Within ωB97X-D3(BJ), the addition channel of the gas-phase CrO2Cl2 + HI reaction leading to CrO(OH)Cl2I is found to have a Cr Hirshfeld charge (first reactant) of 0.70 e, a second reactant's reacting H–I bond length of 1.61 Å and a H–I Mayer bond order in the second reactant (reacting bond) of 0.99.